DFT results

| compound | system | method | remark | F-Sc distance in the product between the atoms that were meant to bond [Å] | r(S–O) for the newly formed bond, product [Å] |
|---|---|---|---|---|---|
| Sc2O3 (bixbyite), (111) surface, no adsorbates | ligand transfer O* + SF4 → O-SF3* + F*, which hands F to a top Sc atom (originally bonded to 5 O), 1.67 nm² cell | r²SCAN+rVV10 | the ligand ends on another atom | 3.69 | 1.64 |